Simulation summary

HZO (HfZrO4) (space group Pc), point defect Mg_i, chemically ordered alloy, most stable configuration on the diffusion path by r2SCAN (remark: a rival form or path lies close; not checked against measurements) -> lowest principal value of the elastic dipole (positive if it expands the crystal) (charge +2, Fermi level at the valence band top) 13.1 eV, middle principal value of the elastic dipole (positive if it expands the crystal) (charge +2, Fermi level at the valence band top) 16.2 eV, highest principal value of the elastic dipole (positive if it expands the crystal) (charge +2, Fermi level at the valence band top) 31.8 eV
arsenic triselenide (As2Se3) (space group C2/m), point defect Sn_Se, at the 4i position with 3 As nearest neighbours at 2.64 Å on average by r²SCAN+rVV10 with HSE06 band edges (remark: this method missed its lab check on levels) -> zero phonon line (hole capture at charge -2) 0.55 eV, relaxation energy (hole capture at charge -2) 0.15 eV, mean phonon energy (hole capture at charge -2) 17 meV, lower bound on the Huang Rhys factor (hole capture at charge -2) 9.2, classical barrier to nonradiative capture (hole capture at charge -2) 0.25 eV, emission width at 300 K (hole capture at charge -2) 0.21 eV
first transition state in the aqueous cleavage of the Si-O bond of SiF3-OSi(OH)3 (a cluster model of SiO2) by HF2⁻ with NH4⁺, 3 further explicit waters, etchant at 1 mol/L, its parts already together, associative path; at this point: Si-F forms and H transfer by ωB97M-V/SMD//B3LYP-D4 -> Si-O Wiberg bond order (bond to the leaving group) 0.77, intrinsic atomic orbital charge on the central Si 2.10 e, intrinsic atomic orbital charge on the leaving O -1.02 e, Si-F Wiberg bond order (forming bond) 0.17
gaseous Te(SiMe3)Cl⁻, doublet, anion of: chloro(trimethylsilyl)tellurium by ωB97X-D3(BJ) -> Te-Si distance 2.445 Å, Te-Cl distance 2.930 Å, Cl-Te-Si angle 79 degrees